HgCdNb2O7 [Ima2], (121) surface
functional: r2SCAN
surface energy: 1.06 J/m2

CsMg4Ga5Te12 [P1]
functional: the study of doping limits (r2SCAN, against HSE06's band edges)
p-type doping limit above the valence-band top: 1.06 eV
n-type doping limit below the conduction-band bottom: 0.67 eV
lower doping limit: 0.67 eV

ZnIn2S4 [P21/m]
functional: r2SCAN+rVV10
energy of formation: -0.82 eV/atom

VFe7Co4 [Immm]
functional: r2SCAN
energy of formation: -0.16 eV/atom

Ag5Hg2In5(SO4)12 [P2/m], (10-1) surface
functional: r2SCAN
surface energy: 0.41 J/m2

TbMoSi [Pmmn]
functional: r2SCAN
remark: 4f moments left out; the magnetic order is undecided
largest atomic moment: 0.16 μB
magnetisation: 0.10 T
size of the spin polarisation at Fermi level: 26 %

Cu3Ge2Nb2O12 [P1]
functional: r2SCAN+U
net moment: 0.00 μB/atom

Ir4Si3As2Te3 [C2]
functional: DD-r2SCANH with spin-orbit coupling
excess of the least direct gap over the band gap by DD-r2SCANH: 0.12 eV